Simulation summary

crystal, system, functional, remark, result
"Ta(NMe2)5 adsorbed on TiN(111), with a full layer of O in the places of the next N", associative (non-dissociative) adsorption at 0.68 nm⁻², rev-vdW-DF2, "partly dissociated, with a bond stretched by over 18%; an idealized termination; a bond of the surface opens", shortest bond length between an N atom of the adsorbate and an Ti atom of the surface 2.05 Å
SiMe2(NMe2)2 adsorbed on bare C54-TiSi2(001), associative (non-dissociative) adsorption at 0.64 nm⁻², r²SCAN+rVV10, "the thin slab distorts; the surface is metastable, as it has a lower form", shortest bond length between an N atom of the adsorbate and an Ti atom of the surface 2.47 Å; largest Δd(Si-N) on adsorption 0.101 Å; largest Δd(C-N) on adsorption 0.046 Å; largest Δd(C-H) on adsorption 0.016 Å
adsorbed SiH3N(CH3)2 on the silicon-terminated (210) surface of TiSi (indexed with b < c < a), -, rev-vdW-DF2, -, closest N(ads)–Ti(surf) contact 2.18 Å; closest Si(ads)–Ti(surf) contact 2.69 Å; shortest Si_ads–Si_surf distance 2.87 Å; closest H(ads)–Ti(surf) contact 1.81 Å; carbon–nitrogen bond length in the adsorbate 1.48 Å; nitrogen–silicon bond length in the adsorbate 1.89 Å
"SiH3(NMe2) adsorbed on hydroxylated anatase TiO2(001), with 4.7 terminal OH per nm²", "coverage 0.78 per nm², intact", r²SCAN+rVV10, the real surface's reconstruction is left out, shortest bond length between an N atom of the adsorbate and an Ti atom of the surface 2.19 Å; shortest bond length between an H atom of the adsorbate and an Ti atom of the surface 1.92 Å; shortest bond length between an Si atom of the adsorbate and an O atom of the surface 1.69 Å; largest Δd(Si-H) on adsorption 0.187 Å; largest Δd(Si-N) on adsorption 0.180 Å; largest Δd(C-N) on adsorption 0.024 Å
adsorbed N2 on bare Ti(0001), associative (non-dissociative) adsorption at 0.84 nm⁻², r²SCAN+rVV10, the slab's magnetism is unchecked; the slab's magnetism is probably much exaggerated, shortest bond length between an N atom of the adsorbate and an Ti atom of the surface 1.94 Å; largest change in N-N bond length on adsorption 0.246 Å
"NH3/TiC(100), clean surface", associative (non-dissociative) adsorption at 0.82 nm⁻², RPBE, -, shortest bond length between an N atom of the adsorbate and an Ti atom of the surface 2.38 Å
NH adsorbate on the Si/Ti-terminated Ti5Si3(0001) facet, -, rev-vdW-DF2, the program warned about an electronic state, closest N(ads)–Ti(surf) contact 2.02 Å; nitrogen–hydrogen bond length in the adsorbate 1.03 Å